Q: What does DFT-PBEsol give for a neutral Hf vacancy in HfAl3 in C2/m (32-atom cell, Hf-rich)?
A: The defect formation enthalpy ΔH_f is 2.29 eV.

Task: estimate the DFT-r2SCAN result for Rh2EuAs2(100) surface in I4/mmm, no. 139 (slab thickness = 4.0 Å).
Answer: density of states within about 0.2 eV of the Fermi energy 1.075 states/eV per atom, spin polarisation near the Fermi level 24.01 % and max. atomic spin moment m_s 6.474 Bohr magnetons

Q: What does DFT-PBEsol give for Mg6SiGe2 in Immm, no. 71?
A: The unit cell dimension a is 4.492 Å, the unit-cell edge length b is 6.346 Å and the lattice parameter c is 13.46 Å.

Q: What does DFT-PBEsol give for the (100) surface of NbCo2SbS2 in Pmn21 (5.4 Å film)?
A: The CBM depth below vacuum is 4.44 eV.

Q: What does DFT-PBE give for the (100) surface of PtBi2 in I4/mmm (5.1 Å film)?
A: The vacuum work function is 4.04 eV.

Task: estimate the DFT-PBEsol result for Pb2ZrTiO6 in P4/mmm.
Answer: atomic volume 13.1 Å³ per atom

Q: What does DFT-r2SCAN give for Cd4SSe3 in Pmm2, no. 25?
A: The atomic volume is 28.0 Å³ per atom.

Task: estimate the DFT-PBEsol result for a neutral hydrogen interstitial (H(i)) in CuAl2 in P-3m1, no. 164 (+2% biaxial strain in the (0001) plane (cubic {111}), 27-atom supercell).
Answer: maximum atomic displacement in the host lattice 0.160 Å